Relaxed structures from a DFT study of Ni substituting for Al at the Σ5 (310)[001] symmetric tilt grain boundary in θ-CuAl2

They can include metastable forms and reference structures, such as a clean host or a free molecule. Learned potentials proposed many of the starting structures, and made any amorphous part.

A periodic cell (Al111Cu56Ni), relaxed in r2SCAN with the first 28 atoms held:
168
Lattice="9.5995 0 0 -2.3999 9.4891 0 0 0 26.7024" pbc="T T T"
Cu 1.197 1.057 0
Cu 3.603 1.057 0
Cu 5.996 1.057 0
Cu 8.403 1.057 0
Al 0 3.394 0
Al 4.8 3.394 0
Al 2.4 5.23 0
Al 7.2 5.23 0
Al 0 6.384 0
Al 4.8 6.384 0
Al 2.4 8.301 0
Al 7.2 8.301 0
Al 0 8.804 1.514
Al 4.8 8.804 1.514
Al 2.4 2.554 1.641
Al 7.2 2.554 1.641
Cu -1.173 4.744 1.987
Cu 1.174 4.744 1.987
Cu 3.627 4.744 1.987
Cu 5.973 4.744 1.987
Cu -1.173 4.744 24.716
Cu 1.174 4.744 24.716
Cu 3.627 4.744 24.716
Cu 5.973 4.744 24.716
Al 2.4 2.554 25.062
Al 7.2 2.554 25.062
Al 0 8.804 25.188
Al 4.8 8.804 25.188
Al 0.002 0.728 2.25
Al 4.799 0.727 2.251
Al 2.4 6.953 2.279
Al 7.196 6.951 2.28
Al -0.002 3.117 3.528
Al 4.795 3.118 3.53
Al -0.002 6.3 3.629
Al 4.797 6.3 3.632
Cu -1.199 8.562 3.798
Cu 1.193 8.564 3.804
Cu 3.601 8.562 3.807
Cu 5.991 8.562 3.803
Al 2.4 1.311 4.089
Al 7.197 1.312 4.087
Al 2.398 4.502 4.225
Al 7.198 4.502 4.225
Al 2.387 6.934 5.408
Al 7.186 6.937 5.405
Al -0.007 0.595 5.475
Al 4.794 0.595 5.486
Cu 1.195 2.836 5.746
Cu 8.39 2.834 5.745
Cu 3.592 2.836 5.754
Cu 5.992 2.838 5.75
Al -0.012 5.083 6.029
Al 4.786 5.085 6.03
Al -0.013 8.287 6.069
Al 4.786 8.28 6.079
Al 2.39 1.203 7.315
Al 7.18 1.202 7.314
Al 2.384 4.409 7.377
Al 7.184 4.407 7.376
Cu -1.221 6.658 7.647
Cu 3.58 6.649 7.664
Cu 5.976 6.643 7.661
Cu 1.18 6.661 7.653
Al 2.381 8.897 7.916
Al 7.176 8.888 7.894
Al -0.016 2.555 7.982
Al 4.786 2.564 7.999
Al -0.025 4.991 9.164
Al 4.773 4.987 9.229
Al -0.023 8.179 9.303
Al 4.773 8.181 9.307
Cu 1.179 0.918 9.559
Cu 3.572 0.935 9.593
Cu 5.981 0.937 9.589
Cu 8.374 0.923 9.557
Al 2.387 3.193 9.768
Al 7.166 3.194 9.765
Al 2.394 6.341 9.896
Al 7.158 6.336 9.89
Al -0.026 2.523 11.077
Al 4.775 2.561 11.09
Al 7.171 8.741 11.101
Al 2.375 8.758 11.112
Cu 1.203 4.721 11.385
Cu 8.344 4.72 11.385
Cu 3.565 4.716 11.505
Cu 5.981 4.716 11.503
Al -0.027 6.9 11.736
Al 4.779 6.897 11.74
Al 2.342 0.639 11.839
Al 7.208 0.632 11.831
Al 4.778 1.103 13.354
Al -0.026 1.181 13.354
Al 2.437 3.127 13.358
Al 7.11 3.127 13.35
Ni 4.775 3.453 13.352
Al -0.027 4.148 13.354
Al 2.38 6.09 13.352
Al 7.163 6.087 13.351
Cu -1.237 8.406 13.353
Cu 1.172 8.408 13.353
Cu 3.576 8.405 13.353
Cu 5.984 8.407 13.351
Al 2.34 0.637 14.868
Al 7.205 0.629 14.874
Al -0.029 6.9 14.969
Al 4.778 6.897 14.964
Cu 3.564 4.717 15.199
Cu 5.98 4.715 15.2
Cu 1.202 4.722 15.32
Cu 8.342 4.721 15.321
Al -0.029 2.524 15.63
Al 4.771 2.56 15.617
Al 7.168 8.742 15.604
Al 2.371 8.759 15.595
Al 2.391 6.339 16.811
Al 7.155 6.334 16.818
Al 2.381 3.189 16.937
Al 7.161 3.193 16.942
Cu 1.175 0.918 17.143
Cu 3.568 0.933 17.114
Cu 5.977 0.936 17.114
Cu 8.369 0.923 17.149
Al -0.024 8.18 17.404
Al 4.775 8.182 17.397
Al -0.027 4.99 17.542
Al 4.772 4.984 17.477
Al -0.019 2.554 18.721
Al 4.786 2.563 18.705
Al 2.377 8.896 18.789
Al 7.169 8.886 18.81
Cu 3.579 6.647 19.041
Cu 5.974 6.64 19.044
Cu -1.222 6.659 19.059
Cu 1.177 6.658 19.052
Al 2.385 4.408 19.326
Al 7.185 4.405 19.328
Al 2.385 1.201 19.389
Al 7.176 1.198 19.391
Al -0.012 8.287 20.634
Al 4.788 8.279 20.626
Al -0.017 5.083 20.677
Al 4.781 5.083 20.674
Cu 3.59 2.832 20.948
Cu 1.193 2.836 20.957
Cu 5.991 2.837 20.954
Cu 8.388 2.832 20.958
Al -0.006 0.594 21.229
Al 4.797 0.592 21.217
Al 2.385 6.932 21.297
Al 7.185 6.935 21.3
Al 2.398 4.502 22.477
Al 7.199 4.502 22.478
Al 2.396 1.308 22.612
Al 7.193 1.309 22.617
Cu -1.196 8.561 22.904
Cu 1.194 8.564 22.902
Cu 3.603 8.56 22.896
Cu 5.993 8.561 22.904
Al 0.001 6.3 23.074
Al 4.801 6.298 23.07
Al -0.004 3.12 23.175
Al 4.796 3.121 23.171
Al 7.199 6.949 24.424
Al 2.401 6.951 24.424
Al 0.003 0.727 24.452
Al 4.802 0.726 24.451

A periodic cell (Al111Cu56Ni), relaxed in r2SCAN with the first 28 atoms held:
168
Lattice="9.5995 0 0 -2.3999 9.4891 0 0 0 26.7024" pbc="T T T"
Cu 1.197 1.057 0
Cu 3.603 1.057 0
Cu 5.996 1.057 0
Cu 8.403 1.057 0
Al 0 3.394 0
Al 4.8 3.394 0
Al 2.4 5.23 0
Al 7.2 5.23 0
Al 0 6.384 0
Al 4.8 6.384 0
Al 2.4 8.301 0
Al 7.2 8.301 0
Al 0 8.804 1.514
Al 4.8 8.804 1.514
Al 2.4 2.554 1.641
Al 7.2 2.554 1.641
Cu -1.173 4.744 1.987
Cu 1.174 4.744 1.987
Cu 3.627 4.744 1.987
Cu 5.973 4.744 1.987
Cu -1.173 4.744 24.716
Cu 1.174 4.744 24.716
Cu 3.627 4.744 24.716
Cu 5.973 4.744 24.716
Al 2.4 2.554 25.062
Al 7.2 2.554 25.062
Al 0 8.804 25.188
Al 4.8 8.804 25.188
Al 0.003 0.729 2.248
Al 4.801 0.728 2.248
Al 7.2 6.949 2.278
Al 2.401 6.95 2.278
Al -0.002 3.118 3.526
Al 4.796 3.116 3.524
Al -0.001 6.302 3.623
Al 4.798 6.3 3.625
Cu -1.198 8.563 3.795
Cu 1.194 8.563 3.796
Cu 3.603 8.562 3.799
Cu 5.992 8.562 3.797
Al 2.397 1.31 4.084
Al 7.197 1.309 4.084
Al 2.397 4.501 4.223
Al 7.197 4.496 4.221
Al 2.389 6.938 5.396
Al 7.19 6.932 5.391
Al -0.003 0.593 5.472
Al 4.793 0.596 5.474
Cu 1.193 2.835 5.747
Cu 3.591 2.832 5.739
Cu 5.994 2.829 5.742
Cu 8.39 2.828 5.747
Al -0.01 5.081 6.013
Al 4.791 5.077 6.016
Al -0.011 8.278 6.06
Al 4.792 8.287 6.065
Al 2.384 1.192 7.302
Al 7.171 1.195 7.316
Al 2.391 4.41 7.361
Al 7.185 4.401 7.366
Cu -1.215 6.644 7.632
Cu 5.984 6.65 7.632
Cu 3.58 6.661 7.635
Cu 1.184 6.655 7.651
Al 2.376 8.901 7.908
Al 7.177 8.885 7.89
Al -0.019 2.54 7.982
Al 4.781 2.544 7.981
Al 4.773 4.985 9.142
Al -0.019 4.979 9.162
Al -0.023 8.185 9.289
Al 4.77 8.185 9.27
Cu 1.175 0.904 9.561
Cu 3.568 0.938 9.567
Cu 5.961 0.938 9.602
Cu 8.352 0.913 9.571
Al 2.4 3.162 9.742
Al 7.153 3.161 9.765
Al 7.184 6.337 9.855
Al 2.378 6.408 9.889
Al -0.022 2.493 11.053
Al 7.111 8.739 11.105
Al 2.331 8.853 11.196
Cu 3.544 4.713 11.336
Al 4.742 2.426 11.355
Cu 1.197 4.699 11.38
Cu 5.996 4.697 11.351
Cu 8.353 4.693 11.419
Al -0.075 6.88 11.687
Al 4.715 6.953 11.693
Al 2.32 0.589 11.834
Al 7.097 0.719 11.89
Al -0.081 1.141 13.354
Ni 4.192 1.104 13.352
Al 2.599 3.046 13.354
Al 7.036 3.131 13.351
Al 0.027 3.961 13.353
Al 4.767 4.591 13.353
Al 2.321 6.039 13.351
Al 7.166 6.081 13.352
Cu 1.105 8.255 13.353
Cu -1.303 8.375 13.352
Cu 5.9 8.428 13.352
Cu 3.495 8.454 13.355
Al 7.095 0.715 14.818
Al 2.319 0.584 14.873
Al -0.08 6.879 15.016
Al 4.715 6.951 15.013
Cu 1.194 4.698 15.325
Cu 8.349 4.691 15.284
Al 4.737 2.424 15.351
Cu 3.541 4.715 15.368
Cu 5.993 4.693 15.356
Al 2.325 8.852 15.513
Al 7.109 8.736 15.601
Al -0.025 2.493 15.654
Al 2.373 6.404 16.819
Al 7.147 3.16 16.945
Al 7.181 6.334 16.851
Al 2.393 3.159 16.963
Cu 1.17 0.902 17.142
Cu 3.563 0.936 17.138
Cu 5.956 0.937 17.102
Cu 8.348 0.911 17.135
Al -0.023 8.183 17.414
Al 4.771 8.185 17.436
Al -0.024 4.978 17.544
Al 4.77 4.983 17.564
Al -0.021 2.539 18.721
Al 4.779 2.544 18.721
Al 2.37 8.898 18.796
Al 7.172 8.883 18.814
Cu -1.217 6.646 19.072
Cu 5.981 6.646 19.074
Cu 1.181 6.652 19.054
Cu 3.578 6.66 19.07
Al 2.391 4.408 19.342
Al 7.188 4.402 19.342
Al 2.38 1.19 19.402
Al 7.168 1.192 19.388
Al -0.011 8.277 20.643
Al 4.79 8.285 20.639
Al -0.015 5.08 20.69
Al 4.786 5.076 20.689
Cu 1.192 2.834 20.956
Cu 3.589 2.829 20.963
Cu 5.993 2.829 20.961
Cu 8.389 2.825 20.956
Al -0.001 0.592 21.231
Al 4.794 0.593 21.229
Al 2.387 6.934 21.309
Al 7.189 6.927 21.314
Al 2.396 4.5 22.48
Al 7.199 4.494 22.482
Al 2.393 1.308 22.618
Al 7.194 1.307 22.619
Cu -1.197 8.561 22.907
Cu 1.195 8.562 22.91
Cu 3.604 8.56 22.903
Cu 5.994 8.561 22.908
Al 0.002 6.301 23.077
Al 4.801 6.299 23.076
Al -0.003 3.12 23.177
Al 4.796 3.118 23.178
Al 2.401 6.949 24.425
Al 7.199 6.948 24.425
Al 0.003 0.729 24.454
Al 4.803 0.725 24.454

A periodic cell (Al111Cu56Ni), relaxed in r2SCAN with the first 28 atoms held:
168
Lattice="9.5995 0 0 -2.3999 9.4891 0 0 0 26.7024" pbc="T T T"
Cu 1.197 1.057 0
Cu 3.603 1.057 0
Cu 5.996 1.057 0
Cu 8.403 1.057 0
Al 0 3.394 0
Al 4.8 3.394 0
Al 2.4 5.23 0
Al 7.2 5.23 0
Al 0 6.384 0
Al 4.8 6.384 0
Al 2.4 8.301 0
Al 7.2 8.301 0
Al 0 8.804 1.514
Al 4.8 8.804 1.514
Al 2.4 2.554 1.641
Al 7.2 2.554 1.641
Cu -1.173 4.744 1.987
Cu 1.174 4.744 1.987
Cu 3.627 4.744 1.987
Cu 5.973 4.744 1.987
Cu -1.173 4.744 24.716
Cu 1.174 4.744 24.716
Cu 3.627 4.744 24.716
Cu 5.973 4.744 24.716
Al 2.4 2.554 25.062
Al 7.2 2.554 25.062
Al 0 8.804 25.188
Al 4.8 8.804 25.188
Al 0 0.728 2.248
Al 4.801 0.729 2.245
Al 2.4 6.949 2.276
Al 7.199 6.95 2.275
Al -0.008 3.115 3.523
Al 4.797 3.115 3.525
Al -0.003 6.302 3.622
Al 4.799 6.303 3.621
Cu -1.2 8.559 3.792
Cu 1.192 8.564 3.791
Cu 3.601 8.563 3.795
Cu 5.992 8.563 3.797
Al 2.395 1.308 4.079
Al 7.199 1.311 4.085
Al 2.396 4.496 4.22
Al 7.197 4.499 4.221
Al 2.387 6.939 5.379
Al 7.182 6.932 5.398
Al -0.009 0.592 5.47
Al 4.793 0.596 5.468
Cu 1.189 2.831 5.735
Cu 3.591 2.831 5.738
Cu 5.995 2.835 5.748
Cu 8.385 2.832 5.75
Al -0.025 5.075 6.014
Al 4.791 5.077 6.012
Al -0.019 8.278 6.055
Al 4.79 8.286 6.062
Al 2.383 1.197 7.293
Al 7.182 1.194 7.31
Al 2.381 4.405 7.347
Al 7.181 4.389 7.407
Cu -1.226 6.645 7.646
Cu 5.975 6.643 7.646
Cu 1.174 6.652 7.61
Cu 3.579 6.653 7.609
Al 2.383 8.884 7.889
Al 7.17 8.881 7.883
Al -0.013 2.544 7.978
Al 4.779 2.551 7.979
Al -0.048 4.982 9.159
Al 4.789 4.984 9.161
Al -0.028 8.169 9.274
Al 4.774 8.17 9.282
Cu 1.177 0.904 9.545
Cu 3.572 0.91 9.546
Cu 5.983 0.925 9.567
Cu 8.368 0.919 9.57
Al 2.376 3.183 9.733
Al 7.172 3.182 9.827
Al 2.377 6.37 9.813
Al 7.165 6.292 9.897
Al -0.009 2.493 11.067
Al 4.757 2.501 11.064
Al 2.426 8.743 11.09
Al 7.123 8.723 11.088
Cu 1.188 4.762 11.306
Cu 3.557 4.773 11.311
Cu 5.97 4.68 11.525
Cu 8.369 4.669 11.519
Al -0.037 6.883 11.68
Al 4.792 6.912 11.724
Al 2.379 0.479 11.753
Al 7.179 0.759 11.878
Al 2.38 6.001 13.322
Al 7.144 6.112 13.347
Cu -1.241 8.326 13.321
Cu 1.206 8.306 13.323
Cu 3.579 8.448 13.339
Cu 5.97 8.472 13.341
Al 0.18 1.13 13.396
Al 4.601 1.118 13.383
Al 7.163 3.198 13.364
Al 0.407 3.831 13.367
Al 4.321 3.824 13.364
Ni 2.343 2.606 14.743
Al 7.18 0.76 14.803
Al 2.381 0.273 14.97
Al -0.046 6.876 14.976
Al 4.776 6.921 14.955
Cu 5.962 4.686 15.176
Cu 8.359 4.678 15.177
Cu 1.188 4.806 15.402
Cu 3.542 4.808 15.394
Al 2.445 8.721 15.608
Al 7.102 8.693 15.61
Al -0.012 2.553 15.7
Al 4.734 2.551 15.686
Al 7.164 6.287 16.802
Al 7.162 3.2 16.892
Al 2.37 6.39 16.911
Cu 1.173 0.896 17.149
Cu 5.977 0.935 17.117
Cu 8.36 0.92 17.117
Al 2.365 3.24 17.088
Cu 3.566 0.907 17.158
Al -0.024 8.154 17.41
Al 4.768 8.174 17.417
Al 4.783 5.003 17.545
Al -0.05 4.992 17.553
Al -0.017 2.542 18.725
Al 4.774 2.551 18.726
Al 2.383 8.892 18.814
Al 7.158 8.881 18.811
Cu 5.974 6.644 19.057
Cu -1.229 6.653 19.053
Cu 1.167 6.668 19.103
Cu 3.58 6.668 19.105
Al 7.179 4.394 19.296
Al 2.378 1.203 19.412
Al 7.176 1.202 19.382
Al 2.382 4.449 19.42
Al -0.018 8.293 20.648
Al 4.79 8.3 20.638
Al -0.04 5.082 20.695
Al 4.794 5.086 20.699
Cu 8.381 2.832 20.948
Cu 1.185 2.836 20.971
Cu 3.59 2.834 20.97
Cu 5.993 2.839 20.953
Al -0.006 0.594 21.23
Al 4.792 0.601 21.238
Al 2.384 6.945 21.332
Al 7.182 6.934 21.306
Al 2.397 4.501 22.488
Al 7.197 4.503 22.482
Al 2.388 1.309 22.622
Al 7.194 1.313 22.618
Cu -1.2 8.56 22.908
Cu 1.192 8.569 22.915
Cu 3.603 8.568 22.909
Cu 5.991 8.565 22.908
Al -0.002 6.305 23.084
Al 4.801 6.306 23.085
Al -0.01 3.121 23.177
Al 4.8 3.121 23.177
Al 2.4 6.95 24.428
Al 7.196 6.95 24.429
Al 0.001 0.73 24.453
Al 4.803 0.73 24.457

A periodic cell (Al111Cu56Ni), relaxed in r2SCAN with the first 28 atoms held:
168
Lattice="9.5995 0 0 -2.3999 9.4891 0 0 0 26.7024" pbc="T T T"
Cu 1.197 1.057 0
Cu 3.603 1.057 0
Cu 5.996 1.057 0
Cu 8.403 1.057 0
Al 0 3.394 0
Al 4.8 3.394 0
Al 2.4 5.23 0
Al 7.2 5.23 0
Al 0 6.384 0
Al 4.8 6.384 0
Al 2.4 8.301 0
Al 7.2 8.301 0
Al 0 8.804 1.514
Al 4.8 8.804 1.514
Al 2.4 2.554 1.641
Al 7.2 2.554 1.641
Cu -1.173 4.744 1.987
Cu 1.174 4.744 1.987
Cu 3.627 4.744 1.987
Cu 5.973 4.744 1.987
Cu -1.173 4.744 24.716
Cu 1.174 4.744 24.716
Cu 3.627 4.744 24.716
Cu 5.973 4.744 24.716
Al 2.4 2.554 25.062
Al 7.2 2.554 25.062
Al 0 8.804 25.188
Al 4.8 8.804 25.188
Al 0.001 0.738 2.249
Al 4.801 0.735 2.244
Al 2.397 6.955 2.277
Al 7.2 6.956 2.278
Al -0.008 3.123 3.522
Al 4.798 3.123 3.519
Al -0.005 6.315 3.619
Al 4.799 6.315 3.613
Cu -1.199 8.576 3.797
Cu 1.192 8.578 3.794
Cu 3.6 8.576 3.792
Cu 5.993 8.576 3.796
Al 2.393 1.324 4.084
Al 7.199 1.322 4.088
Al 2.397 4.519 4.211
Al 7.197 4.524 4.216
Al 2.381 6.964 5.39
Al 7.192 6.957 5.403
Al -0.007 0.616 5.474
Al 4.792 0.617 5.467
Cu 1.187 2.86 5.734
Cu 3.592 2.852 5.731
Cu 5.995 2.858 5.737
Cu 8.385 2.863 5.743
Al -0.033 5.127 6.019
Al 4.803 5.114 5.998
Al -0.018 8.32 6.064
Al 4.791 8.309 6.054
Al 2.381 4.515 7.229
Al 2.379 1.228 7.308
Al 7.184 1.211 7.29
Al 7.185 4.455 7.348
Cu 3.584 6.698 7.613
Cu 5.978 6.681 7.639
Cu -1.221 6.709 7.677
Cu 1.169 6.719 7.651
Al 2.377 8.929 7.903
Al 7.179 8.93 7.912
Al -0.025 2.576 7.971
Al 4.787 2.562 7.965
Al 4.791 5.013 9.145
Al -0.052 5.026 9.157
Al 4.774 8.183 9.31
Al -0.026 8.255 9.327
Al 2.367 3.297 9.527
Cu 5.989 0.92 9.55
Cu 8.36 0.927 9.554
Cu 1.184 1.005 9.604
Cu 3.567 0.999 9.594
Al 7.172 3.239 9.71
Al 2.408 6.361 9.833
Al 7.137 6.347 9.898
Al 4.903 2.542 11.013
Al -0.157 2.565 11.006
Al 2.34 8.735 11.109
Al 7.215 8.75 11.113
Cu 1.193 4.73 11.326
Cu 3.544 4.684 11.323
Cu 5.978 4.703 11.476
Cu 8.355 4.73 11.475
Ni -0.011 9.373 11.563
Al 4.756 6.891 11.733
Al -0.017 6.884 11.774
Al 7.17 0.666 11.867
Al 2.369 2.285 12.018
Al 4.576 1.037 13.27
Al 0.156 1.06 13.278
Al 7.172 3.144 13.305
Al 0.251 3.856 13.353
Al 4.492 3.857 13.35
Al 2.375 5.928 13.387
Al 7.144 6.061 13.369
Cu -1.24 8.279 13.445
Cu 3.57 8.392 13.359
Cu 5.97 8.415 13.352
Cu 1.199 8.24 13.453
Al 7.172 0.705 14.82
Al 2.371 0.476 14.931
Al 4.783 6.865 14.973
Al -0.046 6.822 15.063
Cu 5.978 4.635 15.222
Cu 8.355 4.613 15.23
Cu 1.186 4.69 15.394
Cu 3.554 4.713 15.38
Al -0.004 2.429 15.633
Al 4.745 2.433 15.618
Al 2.411 8.71 15.62
Al 7.128 8.693 15.619
Al 7.169 6.256 16.824
Al 7.167 3.134 16.92
Al 2.369 6.319 16.886
Al 2.373 3.129 16.972
Cu 5.979 0.883 17.131
Cu 8.364 0.873 17.138
Cu 1.175 0.859 17.169
Cu 3.567 0.869 17.167
Al 4.772 8.128 17.416
Al 4.783 4.944 17.546
Al -0.025 8.132 17.452
Al -0.045 4.94 17.555
Al -0.016 2.504 18.73
Al 4.779 2.513 18.727
Al 2.38 8.848 18.822
Al 7.164 8.844 18.829
Cu -1.226 6.606 19.073
Cu 1.174 6.61 19.102
Cu 3.577 6.617 19.092
Cu 5.974 6.606 19.062
Al 7.181 4.359 19.317
Al 2.382 1.165 19.417
Al 7.178 1.165 19.397
Al 2.383 4.367 19.352
Al -0.017 8.249 20.649
Al 4.79 8.255 20.641
Al -0.027 5.042 20.7
Al 4.784 5.047 20.695
Cu 1.189 2.805 20.972
Cu 3.59 2.803 20.97
Cu 5.992 2.807 20.961
Cu 8.386 2.8 20.96
Al -0.006 0.568 21.235
Al 4.794 0.573 21.236
Al 2.387 6.914 21.328
Al 7.181 6.908 21.314
Al 2.399 4.476 22.484
Al 7.197 4.477 22.483
Al 2.393 1.288 22.629
Al 7.194 1.292 22.625
Cu -1.198 8.544 22.912
Cu 1.194 8.549 22.915
Cu 3.603 8.549 22.908
Cu 5.992 8.547 22.911
Al -0.002 6.291 23.08
Al 4.802 6.29 23.077
Al -0.006 3.109 23.184
Al 4.797 3.109 23.182
Al 2.402 6.943 24.432
Al 7.197 6.943 24.434
Al 0.002 0.718 24.454
Al 4.802 0.719 24.456

A periodic cell (Al111Cu56Ni), relaxed in r2SCAN with the first 28 atoms held:
168
Lattice="9.5995 0 0 -2.3999 9.4891 0 0 0 26.7024" pbc="T T T"
Cu 1.197 1.057 0
Cu 3.603 1.057 0
Cu 5.996 1.057 0
Cu 8.403 1.057 0
Al 0 3.394 0
Al 4.8 3.394 0
Al 2.4 5.23 0
Al 7.2 5.23 0
Al 0 6.384 0
Al 4.8 6.384 0
Al 2.4 8.301 0
Al 7.2 8.301 0
Al 0 8.804 1.514
Al 4.8 8.804 1.514
Al 2.4 2.554 1.641
Al 7.2 2.554 1.641
Cu -1.173 4.744 1.987
Cu 1.174 4.744 1.987
Cu 3.627 4.744 1.987
Cu 5.973 4.744 1.987
Cu -1.173 4.744 24.716
Cu 1.174 4.744 24.716
Cu 3.627 4.744 24.716
Cu 5.973 4.744 24.716
Al 2.4 2.554 25.062
Al 7.2 2.554 25.062
Al 0 8.804 25.188
Al 4.8 8.804 25.188
Al 0.001 0.732 2.249
Al 4.801 0.732 2.25
Al 2.399 6.948 2.276
Al 7.196 6.95 2.278
Al -0.006 3.116 3.533
Al 4.794 3.118 3.537
Al -0.003 6.304 3.615
Al 4.796 6.298 3.628
Cu -1.199 8.563 3.794
Cu 1.191 8.563 3.793
Cu 3.601 8.56 3.795
Cu 5.991 8.563 3.798
Al 2.397 1.313 4.087
Al 7.195 1.312 4.087
Al 2.397 4.49 4.225
Al 7.195 4.493 4.226
Al 2.387 6.928 5.388
Al 7.187 6.933 5.388
Al -0.009 0.597 5.468
Al 4.791 0.592 5.468
Cu 1.195 2.833 5.752
Cu 3.59 2.828 5.765
Cu 5.987 2.831 5.763
Cu 8.383 2.831 5.753
Al -0.016 5.072 6.011
Al 4.783 5.068 6.021
Al -0.01 8.28 6.061
Al 4.784 8.277 6.066
Al 2.387 1.194 7.313
Al 7.178 1.194 7.313
Al 2.385 4.362 7.432
Al 7.176 4.366 7.433
Cu -1.225 6.643 7.62
Cu 1.18 6.634 7.622
Cu 3.582 6.628 7.632
Cu 5.975 6.634 7.631
Al 2.381 8.871 7.879
Al 7.177 8.885 7.888
Al 4.784 2.53 8.036
Al -0.017 2.553 7.983
Al -0.029 4.979 9.136
Al 4.777 4.972 9.204
Al -0.024 8.174 9.267
Al 4.775 8.182 9.269
Cu 1.182 0.931 9.552
Cu 3.584 0.885 9.561
Cu 5.97 0.888 9.559
Cu 8.372 0.938 9.55
Al 2.376 6.374 9.839
Al 7.173 6.376 9.839
Al 2.536 3.129 9.879
Al 7.02 3.132 9.874
Al -0.026 2.567 11.058
Al 2.376 8.778 11.107
Al 7.172 8.773 11.094
Ni 4.778 2.538 11.156
Cu 1.202 4.754 11.344
Cu 8.343 4.752 11.341
Cu 3.553 4.806 11.412
Cu 5.993 4.804 11.411
Al -0.024 6.949 11.713
Al 4.775 6.967 11.721
Al 2.39 0.719 11.8
Al 7.161 0.711 11.798
Al 4.776 1.233 13.213
Al 2.296 3.132 13.248
Al 7.244 3.128 13.236
Al -0.026 1.207 13.321
Al 4.77 4.019 13.291
Al -0.031 4.412 13.347
Cu -1.231 8.456 13.333
Cu 1.175 8.468 13.336
Cu 3.573 8.464 13.347
Cu 5.976 8.457 13.344
Al 2.391 6.125 13.351
Al 7.15 6.116 13.353
Al 2.375 0.73 14.829
Al 7.171 0.733 14.834
Al 4.768 6.941 14.975
Al -0.023 6.962 14.969
Cu 3.551 4.732 15.268
Cu 5.987 4.735 15.269
Cu 1.2 4.764 15.347
Cu 8.339 4.768 15.347
Al 4.773 2.511 15.587
Al -0.031 2.559 15.584
Al 2.37 8.795 15.566
Al 7.169 8.789 15.578
Al 2.389 6.387 16.838
Al 7.157 6.385 16.843
Al 2.38 3.198 16.943
Al 7.16 3.203 16.949
Cu 1.176 0.944 17.119
Cu 3.567 0.935 17.12
Cu 5.979 0.937 17.122
Cu 8.369 0.947 17.124
Al -0.027 8.195 17.416
Al 4.777 8.192 17.406
Al 4.772 4.995 17.522
Al -0.031 5.008 17.562
Al -0.018 2.565 18.717
Al 4.785 2.566 18.712
Al 2.378 8.904 18.797
Al 7.168 8.907 18.8
Cu -1.222 6.676 19.073
Cu 1.177 6.669 19.068
Cu 3.579 6.661 19.062
Cu 5.974 6.659 19.063
Al 2.386 4.417 19.334
Al 7.185 4.421 19.338
Al 2.38 1.21 19.385
Al 7.184 1.209 19.387
Al -0.011 8.3 20.64
Al 4.789 8.295 20.633
Al -0.017 5.089 20.686
Al 4.783 5.089 20.688
Cu 1.194 2.84 20.956
Cu 3.591 2.836 20.951
Cu 5.993 2.842 20.955
Cu 8.389 2.839 20.956
Al -0.005 0.601 21.227
Al 4.797 0.599 21.224
Al 2.386 6.94 21.308
Al 7.185 6.941 21.309
Al 2.398 4.503 22.479
Al 7.199 4.505 22.48
Al 2.396 1.313 22.613
Al 7.194 1.314 22.616
Cu -1.197 8.566 22.905
Cu 1.194 8.568 22.906
Cu 3.603 8.566 22.902
Cu 5.994 8.569 22.907
Al 0.002 6.304 23.078
Al 4.801 6.306 23.078
Al -0.004 3.124 23.173
Al 4.796 3.123 23.171
Al 2.399 6.952 24.425
Al 7.199 6.951 24.424
Al 0.003 0.731 24.453
Al 4.801 0.731 24.452
